compound & system & functional & remark & result \\
\hline
amorphous InGaZnO4 of low density (5.53 g/cm³) & O atom (bonded to 2 Ga and 1 Zn; 3.87 Å from the defect) at an O vacancy (charge 0; the missing O was bonded to 1 In, 1 Ga and 1 Zn; nearest metals Zn at 2.2 Å, In at 2.2 Å, Ga at 2.6 Å, Zn at 3.2 Å and Zn at 3.3 Å) & LAK on r2SCAN geometries & such values missed their lab check; a learned potential made the glass; it may ionize in a larger cell & ¹⁷O quadrupole coupling constant (C_Q) 4.85 MHz \\
amorphous In-Ga-Zn-O (In:Ga:Zn = 2:1:1) & O atom (of a hydroxyl; neighbours In at 2.10 Å (which has 5 O), In at 2.17 Å (5 O), In at 2.27 Å (6 O); H at 0.997 Å; 1.0 Å from the defect) at interstitial H (charge +1; as a hydroxyl; nearest metals In at 2.4 Å, In at 2.5 Å, Ga at 2.6 Å, In at 2.8 Å and In at 3.0 Å) & DFT-r2SCAN & such values missed their lab check; a learned potential made the glass & ¹⁷O quadrupole coupling constant (C_Q) -4.89 MHz; asymmetry parameter of the nuclear quadrupole interaction 0.80 \\
amorphous In-Ga-Zn-O (In:Ga:Zn = 4:2:3) & O atom (bonded to 1 Ga and 3 Zn at 1.89 to 2.09 Å), pristine structure from quench run 3 & r2SCAN with semicore states & such values missed their lab check; a learned potential made the glass & ¹⁷O quadrupole coupling constant (C_Q) -3.28 MHz \\